Calculated properties

formula	space group	system	theory	remark	result
MoN2Zn	No. 186	-	DFT-HSE06	doubtful: it includes the strain energy of another functional's geometry	E_f -0.31 eV per atom
Ge3Ru8Si9	No. 5	-	DFT-r2SCAN	doubtful: the cells may differ in a second way, such as a distortion that only some of them made, so their differences needn't come from the stated change	hole effective mass m_h* harmonically averaged over directions 0.313 m0
TiNbSi4	C2/m	neutral Nb vacancy, 36-atom cell	BEEF-vdW	-	density of states within about 0.4 eV of the Fermi energy 0.333 states/eV per atom
NpSi3	No. 123	Ta-on-Np substitution, 1/8 substitution	PET-OMat-S (machine-learned potential)	-	energy of substitution 1.74 eV
(11-20) O6PtSrTe surface	No. 149	10.5 Å thick film	r2SCAN+rVV10	-	theoretical energy band gap 0.94 eV
Ag12In6Sn	No. 148	neutral In vacancy defect, 38-atom supercell	HISS	-	density of states within about 0.4 eV of the Fermi energy 0.292 states/eV per atom
BaCa2Fe2O9Ru	No. 156	-	HSEsol	doubtful: it includes the strain energy of another functional's geometry	mixing energy relative to Ba3RuFe2O9 and Ca3RuFe2O9 in the P-3m1 structure 5.927 meV per atom
Cd4S5Te3Zn4	No. 156	Cl-on-S substitution (site 5 of 5), 1/15 substitution	DFT-r2SCAN	-	lattice parameter along the a axis 4.219 Å; cell parameter along the c axis 27.32 Å; mean dopant-site bond length (CN = 4) 2.949 Å; per-atom volume change ΔV/V_0 2.059 %